Calculations on CsKB8O12F2 [P321] with r2SCAN with spin–orbit coupling yield a spin splitting of the valence band of 0.00 meV and a spin splitting of the conduction band of 0.00 meV. With r2SCAN+rVV10, we obtain for C3H3F3LiNO3S [P2_1/c] an elastic constant C44 of 8.0 GPa, an elastic constant C55 of 6.1 GPa, an elastic constant C66 of 10.8 GPa, an elastic constant C15 of -1.2 GPa, an elastic constant C25 of 0.5 GPa and an elastic constant C35 of 0.9 GPa.